First-principles data

At the DFT (r2SCAN) level, a neutral H interstitial in ScOsGe (P-62m) (27-atom cell, from the pure elements) shows a formation energy of 0.26 eV.